Computed values

DFT (r2SCAN) gives Hg3S2Se (space group Immm) an enthalpy of formation of -0.09 eV per atom.
DFT (r2SCAN) gives MoRuNi2 (space group C2/m) a volume of 12.4 Å³ per atom.